Crystal, Space group, System, Functional, Remark, Result
TiWAl6, C2/m, +1% uniaxial strain along [100], LAK, -, DOS near EF (about ±0.2 eV) 0.181 states/eV per atom
Ti2AlC MAX phase, -, +3% biaxial strain in the (10-10) plane, r2SCAN, -, DOS near EF (about ±0.2 eV) 0.334 states/eV per atom; total energy per atom referenced to zero strain 25.37 meV/atom; average in-plane stress (tensile positive) 9.180 GPa
MnFe3, P63/mmc, -, PBEsol, doubtful, DOS near EF (about ±0.2 eV) 0.955 states/eV per atom; spin polarization near EF -23.55 %; G_Hill 187.5 GPa; isotropic Young's modulus in the Voigt–Reuss–Hill (VRH) scheme 447.7 GPa; second-order elastic constant C11 518.3 GPa; second-order elastic constant C12 160.5 GPa
β-Cr2N, P-31m, "-2.4% uniaxial strain along [0001], other dimensions held", rMS-RPBEl, -, DOS near EF (about ±0.2 eV) 0.969 states/eV per atom; total energy per atom referenced to zero strain 7.089 meV/atom; uniaxial normal stress (compression negative) -10.39 GPa